DFT results

With vdW-DF3-opt2, we obtain for Ba2Au2Zn (C2/m) (+1.6% biaxial strain in the (001) plane) an average DOS within approximately ±0.2 eV of the Fermi level of 0.669 states/eV per atom.